{"formula": "Al(CH3CH(CH2)CH3)3 adsorbed on Al/Ni-terminated NiAl(110) precovered with 12.2 Al per nm²", "case": "1.64 nm² cell", "xc": "rev-vdW-DF2", "minimum Al-Al bond length between adsorbate and surface [angstrom]": 2.71, "shortest C–Al bond length between adsorbate and surface [angstrom]": 2.21, "max. Al-C bond length (adsorbate) [angstrom]": 2.27, "longest intra-adsorbate C-C bond length [angstrom]": 1.55}
{"formula": "perovskite SrTiO3 with 1 Sc for Ti and 1 Nb for Ti in 8 formula units", "case": "lowest arrangement found, stress-free, space group P1, pseudocubic axes a ≤ b ≤ c, single domain at 0 K and fixed strain", "xc": "PBEsol", "remark": "the same calculation in r2SCAN+rVV10 missed its lab check; a very soft mode makes the permittivity uncertain along one axis; functionals disagree over twofold along one direction; functionals give different space groups; the cell is polar, so this may be a frozen ferroelectric's response; omits the quantum motion that keeps real SrTiO3 non-polar", "orientationally averaged static dielectric constant": 162, "static relative permittivity along the a axis": 213, "static dielectric constant along b": 201, "c-axis static κ": 72.1}
{"formula": "S substituting for Al at the (211) twin boundary in θ-CuAl2", "case": "1.36 solute atoms per nm²", "xc": "r2SCAN", "remark": "not checked against measurements; may include another fault beside the boundary", "segregation energy relative to the equivalent site in bulk CuAl2 (negative if bound), most stable site [eV]": -0.37}
{"formula": "adsorbate-free Co(0001)", "case": "O atom (bonded to H and C) of intact adsorbed acetic acid, coverage 1.19 per nm²", "xc": "r2SCAN on r2SCAN+rVV10 geometries", "Bader effective charge of oxygen in the ground state [e]": -1.20, "Bader charge on O in the core-hole state, including the charge of the hole [e]": -0.80, "adsorbate's uptake of Bader electrons in response to core ionisation (overstates the charge transfer)": 0.82}